## (11-20)-oriented AlBNSb surface (R3m), 6.8 Å film
PBEsol results
CBM depth below vacuum: 4.1 eV

## Janus SnSSe (P3m1), sheet, 1 layer
PBE+D3 results
remark: doubtful
CBM depth below vacuum: 5.3 eV